gaseous BCl3(NH3), name: amminetrichloroboron by PBE0-D3(BJ)//ωB97X-D3(BJ) (remark: not checked against measurements; the ion is at best metastable) => negative-ion vertical detachment energy (ion made up of loosely held fragments) 2.08 eV
gaseous RhClBr2, name: dibromochlororhodium by ωB97M-V//ωB97X-D3(BJ) (remark: not checked against measurements; a ground state's spin is unsure; not a one-electron transition, so may not be a spectrum's first strong band) => VDE of the anion 4.85 eV
gaseous CuCp(thf), name: (cyclopentadienyl)(tetrahydrofuran)copper by r2SCAN-D4//ωB97X-D3(BJ) (remark: not checked against measurements; the ion is at best metastable) => negative-ion vertical detachment energy (ion made up of loosely held fragments) 1.63 eV
gaseous FeCpH(CO)2, name: dicarbonyl(cyclopentadienyl)hydridoiron by B2GP-PLYP-D3(BJ)//ωB97X-D3(BJ) (remark: not checked against measurements; spin-contaminated) => VDE of the anion 0.48 eV
gaseous ZrCl(NMe2), name: chloro(dimethylamido)zirconium by r2SCAN-D4//ωB97X-D3(BJ) (remark: not checked against measurements) => VDE of the anion 0.74 eV
gaseous RuH2Cl, name: chlorodihydridoruthenium by B2GP-PLYP-D3(BJ)//ωB97X-D3(BJ) (remark: not checked against measurements) => VDE of the anion 2.49 eV
gaseous 1,3,5-C6H3F3, name: 1,3,5-trifluorobenzene by r2SCAN-D4//ωB97X-D3(BJ) (remark: not checked against measurements; the ion is at best metastable) => VDE of the anion 0.56 eV
gaseous Ir(OH), name: hydroxoiridium by r2SCAN-D4//ωB97X-D3(BJ) (remark: not checked against measurements; a ground state's spin is unsure; not a one-electron transition, so may not be a spectrum's first strong band) => VDE of the anion 1.46 eV